Calculated properties

Task: estimate the r²SCAN result for arsenic replacing silicon in quartz (silicon dioxide) (P3$_{2}$21) (charge -1, atom: O with 1 Si at 1.57 Å and 1 As at 1.94 Å, 1.9 Å from the defect).
Answer: ground-state partial charge on oxygen from Bader analysis -1.49 e and change in O Bader charge relative to the perfect crystal 0.13 e

Task: estimate the r²SCAN on r²SCAN+rVV10 geometries result for a surface O atom (bonded to 2 Hf; 0.2 Å below the surface's top heavy atom; one of 4 alike) of monoclinic HfO$_{2}$(001) after fluorination, with 7.6 F atoms/nm² in bridge sites (remark: one of several forms of this termination; the surface is metastable, as it has a lower form).
Answer: initial-state Bader charge of O (no core hole) -1.17 e and q$_{Bader}$(O) with the core hole (hole charge included) -0.70 e

Task: estimate the r²SCAN result for interstitial C in α-Al2O3 (R-3c) (charge +4, atom: O with 1 C at 1.43 Å and 3 Al at 1.93 to 2.16 Å, 1.4 Å from the defect) (remark: metastable, as the same atoms form a lower defect).
Answer: ground-state partial charge on oxygen from Bader analysis -1.40 e and change in O Bader charge relative to the perfect crystal 0.27 e